oxygen vacancy with incorporated hydrogen near the interface between amorphous Al2O3 and the amorphous SiO2 beneath it, a-SiO2 side of interface 1, d = 1.7 Å by TASK (remark: one site in one model; a metastable level in HSE06; the same calculation in HSE06 missed its lab check) -> E(+1/0) − EV, with EV of amorphous Al2O3 5.42 eV, E(0/-1) − EV, with EV of amorphous Al2O3 3.73 eV
Ga_As near the interface of Al2O3-capped, cation-terminated In0.5Ga0.5As(001), within the In0.5Ga0.5As layer, 0.7 Å from its lower (001) face (cation-terminated) adjoining Al2O3 at interface 2, first shell 2 Ga + 2 In by HSE06 hybrid DFT (remark: one site in one model; one charge is only metastable; includes a wider rearrangement of the stack; not converged with the cell's size; its depth differs with its charge; this method missed its lab check) -> E(0/-2) − EV, with EV of amorphous Al2O3 2.83 eV, EC − Et (0/-2, a-Al2O3) 2.60 eV